Formula	Space group	Case	Method	Remark	Electron work function [eV]
(100) FeB-type HfSi surface	-	t_film = 10.3 Å	r2SCAN	-	2.69
MoReS4	C2/m	sheet, 2 layers	LDA	-	4.68
AuInSe2	R3m	2D slab, 1-layer	PBE+D3	doubtful	4.27
L12 Pt3Mn	Pm-3m	(111) surface, 11.3 Å film	r2SCAN	-	5.14
MoAsI	R3m	2D slab, 2-layer-thick film	LDA	doubtful	5.44
LaIrGe3	I4mm	(100) surface, 4.4 Å film	PBEsol	-	4.30
TaNbC2	P-6m2	(11-20) surface, 3.7 Å film	LDA	-	4.22
(010) Pd2Ga surface	Pnma	t_film = 4.1 Å	PBE	-	4.69